DFT results

Compound	Symmetry	Theory	Remark	Result	experimental value
monoclinic CuP2O6	C2/c	r2SCAN meta-GGA	-	band gap pressure coefficient -66.3 meV/GPa; calculated change in band gap per unit volumetric strain 3.18 eV; calculated direct band gap deformation potential ∂E_g,dir/∂ln V 3.18 eV; log-log slope of magnetic moment versus volume 0.04; bulk modulus −V(∂P/∂V) 48.0 GPa	-
Li2CuP2O7	C2/c	r2SCAN meta-GGA	-	band gap pressure coefficient 19.6 meV/GPa; calculated change in band gap per unit volumetric strain -0.86 eV; calculated direct band gap deformation potential ∂E_g,dir/∂ln V -0.84 eV; log-log slope of magnetic moment versus volume 0.02; bulk modulus −V(∂P/∂V) 43.9 GPa	-
monoclinic KAgHfS3	P21/m	r2SCAN meta-GGA	-	band gap pressure coefficient -66.1 meV/GPa; calculated change in band gap per unit volumetric strain 2.11 eV; calculated direct band gap deformation potential ∂E_g,dir/∂ln V 1.78 eV; bulk modulus −V(∂P/∂V) 31.8 GPa	-
orthorhombic AgNiCo2F8	Cmmm	r2SCAN+U	-	band gap pressure coefficient 7.3 meV/GPa; calculated change in band gap per unit volumetric strain -0.82 eV; calculated direct band gap deformation potential ∂E_g,dir/∂ln V -0.82 eV; log-log slope of magnetic moment versus volume 0.04; bulk modulus −V(∂P/∂V) 113 GPa	-
orthorhombic CaSc2O4	Cmcm	r2SCAN meta-GGA	-	band gap pressure coefficient -6.4 meV/GPa; calculated change in band gap per unit volumetric strain 1.04 eV; calculated direct band gap deformation potential ∂E_g,dir/∂ln V 0.91 eV; bulk modulus −V(∂P/∂V) 161 GPa	-
type-V clathrate Si	-	r2SCAN meta-GGA	-	band gap pressure coefficient -26.3 meV/GPa; calculated change in band gap per unit volumetric strain 2.16 eV; calculated direct band gap deformation potential ∂E_g,dir/∂ln V 2.16 eV; bulk modulus −V(∂P/∂V) 82.3 GPa	Si (Fd-3m): pressure slope of the gap = -14 meV/GPa; Si (diamond, Fd-3m): bulk modulus = 97.88 GPa
triclinic YZr4O9	P1	r2SCAN meta-GGA	-	band gap pressure coefficient -10.3 meV/GPa; calculated change in band gap per unit volumetric strain 1.94 eV; calculated direct band gap deformation potential ∂E_g,dir/∂ln V 2.97 eV; log-log slope of magnetic moment versus volume 0.13; bulk modulus −V(∂P/∂V) 188 GPa	-
cubic Ba4Cu3TiO9	Pm-3n	r2SCAN meta-GGA	-	band gap pressure coefficient -0.2 meV/GPa; calculated change in band gap per unit volumetric strain 0.03 eV; calculated direct band gap deformation potential ∂E_g,dir/∂ln V 0.07 eV; log-log slope of magnetic moment versus volume 0.41; bulk modulus −V(∂P/∂V) 131 GPa	-
γ-SeO2	Pmc21	r2SCAN+rVV10	-	band gap pressure coefficient -0.1 meV/GPa; calculated change in band gap per unit volumetric strain 0.00 eV; calculated direct band gap deformation potential ∂E_g,dir/∂ln V 1.13 eV; bulk modulus −V(∂P/∂V) 27.1 GPa	-
Sc2S3	P-1	r2SCAN meta-GGA	-	band gap pressure coefficient -36.1 meV/GPa; calculated change in band gap per unit volumetric strain 2.30 eV; calculated direct band gap deformation potential ∂E_g,dir/∂ln V 0.92 eV; bulk modulus −V(∂P/∂V) 63.7 GPa	-
C14H11NO	P21	r2SCAN+rVV10	-	band gap pressure coefficient -147 meV/GPa; calculated change in band gap per unit volumetric strain 1.55 eV; calculated direct band gap deformation potential ∂E_g,dir/∂ln V 1.10 eV; bulk modulus −V(∂P/∂V) 10.5 GPa	-
half-Heusler NdPdBi	-	r2SCAN+rVV10	4f levels left out	band gap pressure coefficient 4.2 meV/GPa; calculated change in band gap per unit volumetric strain -0.35 eV; calculated direct band gap deformation potential ∂E_g,dir/∂ln V -6.78 eV; bulk modulus −V(∂P/∂V) 85.3 GPa	-
tetragonal CoGaCrO4	P4122	r2SCAN+U	-	band gap pressure coefficient 16.0 meV/GPa; calculated change in band gap per unit volumetric strain -3.34 eV; calculated direct band gap deformation potential ∂E_g,dir/∂ln V -3.36 eV; log-log slope of magnetic moment versus volume 0.14; bulk modulus −V(∂P/∂V) 209 GPa	-
SrBiFeO4	P21/m	r2SCAN+U	-	band gap pressure coefficient -38.8 meV/GPa; calculated change in band gap per unit volumetric strain 1.82 eV; calculated direct band gap deformation potential ∂E_g,dir/∂ln V 1.60 eV; log-log slope of magnetic moment versus volume 0.02; bulk modulus −V(∂P/∂V) 46.9 GPa	-
monoclinic SbPF6	Pm	r2SCAN+rVV10	-	band gap pressure coefficient 88.2 meV/GPa; calculated change in band gap per unit volumetric strain -1.21 eV; calculated direct band gap deformation potential ∂E_g,dir/∂ln V -0.28 eV; bulk modulus −V(∂P/∂V) 13.7 GPa	-
hexagonal LaSeF	P-6m2	r2SCAN meta-GGA	-	band gap pressure coefficient -14.9 meV/GPa; calculated change in band gap per unit volumetric strain 1.26 eV; calculated direct band gap deformation potential ∂E_g,dir/∂ln V 1.26 eV; bulk modulus −V(∂P/∂V) 84.0 GPa	-
cubic Rb2MnCl6	Fm-3m	r2SCAN+U+rVV10	-	band gap pressure coefficient -45.0 meV/GPa; calculated change in band gap per unit volumetric strain 0.87 eV; calculated direct band gap deformation potential ∂E_g,dir/∂ln V 0.79 eV; log-log slope of magnetic moment versus volume 0.15; bulk modulus −V(∂P/∂V) 19.3 GPa	-
Fe2Ge3O8	C2/m	r2SCAN+U	-	band gap pressure coefficient 26.8 meV/GPa; calculated change in band gap per unit volumetric strain -4.28 eV; calculated direct band gap deformation potential ∂E_g,dir/∂ln V -4.04 eV; log-log slope of magnetic moment versus volume 0.02; bulk modulus −V(∂P/∂V) 160 GPa	-
orthorhombic BeB2C2	Pmmn	r2SCAN meta-GGA	-	band gap pressure coefficient -16.8 meV/GPa; calculated change in band gap per unit volumetric strain 2.91 eV; calculated direct band gap deformation potential ∂E_g,dir/∂ln V 2.92 eV; bulk modulus −V(∂P/∂V) 173 GPa	-
K2NiF4-type Sr2ZrO4	-	r2SCAN meta-GGA	-	band gap pressure coefficient 12.7 meV/GPa; calculated change in band gap per unit volumetric strain -1.64 eV; calculated direct band gap deformation potential ∂E_g,dir/∂ln V -0.43 eV; bulk modulus −V(∂P/∂V) 129 GPa	-
monoclinic CaMn(PO4)2	C2/m	r2SCAN+U	-	band gap pressure coefficient 45.6 meV/GPa; calculated change in band gap per unit volumetric strain -3.55 eV; calculated direct band gap deformation potential ∂E_g,dir/∂ln V -3.55 eV; log-log slope of magnetic moment versus volume 0.27; bulk modulus −V(∂P/∂V) 77.9 GPa	-
trigonal SrAl2Ge2O8	P-3	r2SCAN meta-GGA	-	band gap pressure coefficient 41.1 meV/GPa; calculated change in band gap per unit volumetric strain -3.72 eV; calculated direct band gap deformation potential ∂E_g,dir/∂ln V -3.72 eV; bulk modulus −V(∂P/∂V) 90.5 GPa	-
manganostibite (Mn7SbO8(AsO4))	-	r2SCAN+U	-	band gap pressure coefficient -9.3 meV/GPa; calculated change in band gap per unit volumetric strain 1.25 eV; calculated direct band gap deformation potential ∂E_g,dir/∂ln V 1.42 eV; log-log slope of magnetic moment versus volume 0.10; bulk modulus −V(∂P/∂V) 135 GPa	-
V2Te2O9	P21/c	r2SCAN meta-GGA	-	band gap pressure coefficient -24.8 meV/GPa; calculated change in band gap per unit volumetric strain 0.83 eV; calculated direct band gap deformation potential ∂E_g,dir/∂ln V 0.76 eV; bulk modulus −V(∂P/∂V) 33.6 GPa	-
orthorhombic Na2Li3CoO4	Pnnm	r2SCAN+U	-	band gap pressure coefficient 1.9 meV/GPa; calculated change in band gap per unit volumetric strain -0.14 eV; calculated direct band gap deformation potential ∂E_g,dir/∂ln V -0.15 eV; log-log slope of magnetic moment versus volume 0.03; bulk modulus −V(∂P/∂V) 75.8 GPa	-
LaGaO2S	P4mm	r2SCAN meta-GGA	-	band gap pressure coefficient 60.4 meV/GPa; calculated change in band gap per unit volumetric strain -6.12 eV; calculated direct band gap deformation potential ∂E_g,dir/∂ln V -6.12 eV; bulk modulus −V(∂P/∂V) 101 GPa	-
monoclinic GeOF2	P21	r2SCAN+rVV10	-	band gap pressure coefficient -64.0 meV/GPa; calculated change in band gap per unit volumetric strain 1.07 eV; calculated direct band gap deformation potential ∂E_g,dir/∂ln V 1.12 eV; bulk modulus −V(∂P/∂V) 16.7 GPa	-
FeGa2O4	I41/amd	r2SCAN+U	-	band gap pressure coefficient 19.5 meV/GPa; calculated change in band gap per unit volumetric strain -3.73 eV; calculated direct band gap deformation potential ∂E_g,dir/∂ln V -4.22 eV; log-log slope of magnetic moment versus volume 0.03; bulk modulus −V(∂P/∂V) 192 GPa	-
orthorhombic RbSO2Br	Pmmn	r2SCAN+rVV10	-	band gap pressure coefficient -45.2 meV/GPa; calculated change in band gap per unit volumetric strain 0.71 eV; calculated direct band gap deformation potential ∂E_g,dir/∂ln V 0.70 eV; bulk modulus −V(∂P/∂V) 15.7 GPa	-
monoclinic Cs2S2O8	P21/c	r2SCAN meta-GGA	-	band gap pressure coefficient -2.0 meV/GPa; calculated change in band gap per unit volumetric strain 0.03 eV; calculated direct band gap deformation potential ∂E_g,dir/∂ln V 0.05 eV; bulk modulus −V(∂P/∂V) 15.9 GPa	-
rhombohedral Ca13Y6F43	R3	r2SCAN meta-GGA	-	band gap pressure coefficient 3.7 meV/GPa; calculated change in band gap per unit volumetric strain -0.34 eV; calculated direct band gap deformation potential ∂E_g,dir/∂ln V -1.63 eV; bulk modulus −V(∂P/∂V) 91.5 GPa	-
orthorhombic Ag5SiO4	Pnnm	r2SCAN meta-GGA	-	band gap pressure coefficient -12.7 meV/GPa; calculated change in band gap per unit volumetric strain 1.23 eV; calculated direct band gap deformation potential ∂E_g,dir/∂ln V 0.55 eV; bulk modulus −V(∂P/∂V) 97.2 GPa	-